Simulation summary

| compound | symmetry | functional | result |
|---|---|---|---|
| GaInO<sub>3</sub> | No. 148 | DFT (r2SCAN) | average In Bader charge 1.95 e; average Ga Bader charge 2.00 e; average O Bader charge -1.32 e |
| LaRhSi<sub>2</sub> | No. 63 | DFT (r2SCAN) | average La Bader charge 1.54 e; average Rh Bader charge -1.35 e; average Si Bader charge -0.09 e |
| C<sub>16</sub>H<sub>13</sub>BrOS | No. 9 | r2SCAN+rVV10 | average C Bader charge 0.01 e; average H Bader charge 0.08 e; average O Bader charge -1.19 e; average S Bader charge 0.10 e; average Br Bader charge -0.11 e |
| AsLa<sub>5</sub>Sb<sub>4</sub> | No. 139 | r2SCAN+rVV10 | average La Bader charge 1.61 e; average Sb Bader charge -1.59 e; average As Bader charge -1.71 e |
| Ca3Mg2Pt3In | Amm2 | DFT (r2SCAN) | average Ca Bader charge 1.37 e; average Mg Bader charge 1.44 e; average Pt Bader charge -2.37 e; average In Bader charge 0.10 e |
| CeGaNi | No. 62 | DFT (r2SCAN) | average Ce Bader charge 1.20 e; average Ni Bader charge -0.79 e; average Ga Bader charge -0.41 e |
| TbMnInBr6 | P-31c | r2SCAN+U+rVV10 | average Tb Bader charge 2.03 e; average Mn Bader charge 1.36 e; average In Bader charge 0.78 e; average Br Bader charge -0.70 e |
| Na2CoF4 | Pbam | r2SCAN+U | average Na Bader charge 0.90 e; average Co Bader charge 1.52 e; average F Bader charge -0.83 e |
| Cd<sub>2</sub>O<sub>6</sub>PaSc | No. 146 | DFT (r2SCAN) | average Cd Bader charge 1.29 e; average Sc Bader charge 2.14 e; average Pa Bader charge 2.94 e; average O Bader charge -1.28 e |
| Ir2ZnIn2 | C2/c | DFT (r2SCAN) | average Ir Bader charge -1.00 e; average Zn Bader charge 0.41 e; average In Bader charge 0.79 e |
| BiCl<sub>14</sub>Cs | No. 1 | r2SCAN+rVV10 | average Cs Bader charge 0.90 e; average Bi Bader charge 1.72 e; average Cl Bader charge -0.19 e |
| vanadium(III) sulfide | No. 11 | DFT (r2SCAN) | average V Bader charge 1.49 e; average S Bader charge -0.99 e |
| Ba2AlTe3O12 | R-3m | DFT (r2SCAN) | average Ba Bader charge 1.70 e; average Al Bader charge 2.60 e; average Te Bader charge 3.25 e; average O Bader charge -1.31 e |
| Ag<sub>2</sub>La<sub>6</sub>N | No. 14 | DFT (r2SCAN) | average La Bader charge 0.93 e; average Ag Bader charge -1.76 e; average N Bader charge -1.82 e |
| NbSe<sub>4</sub>Zr | No. 10 | r2SCAN+rVV10 | average Zr Bader charge 1.93 e; average Nb Bader charge 1.67 e; average Se Bader charge -0.90 e |
| Zr2IrP | P21/m | DFT (r2SCAN) | average Zr Bader charge 1.69 e; average Ir Bader charge -1.98 e; average P Bader charge -1.40 e |
| AlF<sub>6</sub>KMn | No. 62 | r2SCAN+U | average K Bader charge 0.92 e; average Mn Bader charge 1.66 e; average Al Bader charge 2.64 e; average F Bader charge -0.87 e |
| RhTa<sub>3</sub>Ti<sub>2</sub> | No. 12 | DFT (r2SCAN) | average Ti Bader charge 1.08 e; average Ta Bader charge -0.19 e; average Rh Bader charge -1.58 e |
| SrAlSiN3 | P21 | DFT (r2SCAN) | average Sr Bader charge 1.50 e; average Al Bader charge 2.49 e; average Si Bader charge 3.15 e; average N Bader charge -2.38 e |
| Li<sub>2</sub>La<sub>3</sub>CmSb<sub>2</sub>O<sub>12</sub> | No. 1 | DFT (r2SCAN) | average Li Bader charge 0.91 e; average La Bader charge 2.17 e; mean net atomic charge of curium from Bader analysis 2.14 e; average Sb Bader charge 3.00 e; average O Bader charge -1.37 e |
| Ce<sub>8</sub>Gd<sub>2</sub>O<sub>19</sub> | No. 115 | DFT (r2SCAN) | average Ce Bader charge 2.40 e; average Gd Bader charge 2.10 e; average O Bader charge -1.23 e |
| MnZn<sub>8</sub> | No. 139 | DFT (r2SCAN) | average Mn Bader charge 0.45 e; average Zn Bader charge -0.06 e |
| Au<sub>4</sub>PdZn<sub>3</sub> | No. 139 | DFT (r2SCAN) | average Pd Bader charge -0.12 e; average Au Bader charge -0.43 e; average Zn Bader charge 0.61 e |
| Br<sub>8</sub>HgPb<sub>4</sub> | No. 12 | r2SCAN+rVV10 | average Pb Bader charge 1.21 e; average Hg Bader charge 0.01 e; average Br Bader charge -0.61 e |
| InRh<sub>4</sub>Sc<sub>2</sub>Zn | No. 123 | DFT (r2SCAN) | average Sc Bader charge 1.59 e; average Rh Bader charge -0.97 e; average Zn Bader charge 0.27 e; average In Bader charge 0.43 e |
| Ag<sub>6</sub>HfSc | No. 25 | DFT (r2SCAN) | average Sc Bader charge 1.62 e; average Hf Bader charge 1.66 e; average Ag Bader charge -0.55 e |
| Mg<sub>2</sub>Sc | No. 139 | DFT (r2SCAN) | average Sc Bader charge 0.79 e; average Mg Bader charge -0.40 e |
| Ba8NiAu2 | C2/m | r2SCAN+rVV10 | average Ba Bader charge 0.60 e; average Ni Bader charge -1.59 e; average Au Bader charge -1.61 e |
| Cu<sub>3</sub>Pt<sub>12</sub>W | No. 123 | DFT (r2SCAN) | average W Bader charge 1.46 e; average Pt Bader charge -0.24 e; average Cu Bader charge 0.48 e |
| CuScSb2S5 | Cmc21 | r2SCAN+rVV10 | average Cu Bader charge 0.51 e; average Sc Bader charge 1.84 e; average Sb Bader charge 1.27 e; average S Bader charge -0.98 e |
| FeCoP4 | P2/m | DFT (r2SCAN) | average Fe Bader charge 0.37 e; average Co Bader charge 0.27 e; average P Bader charge -0.16 e |
| PtRhTe<sub>2</sub> | No. 160 | r2SCAN+rVV10 | average Pt Bader charge -0.51 e; average Rh Bader charge -0.16 e; average Te Bader charge 0.33 e |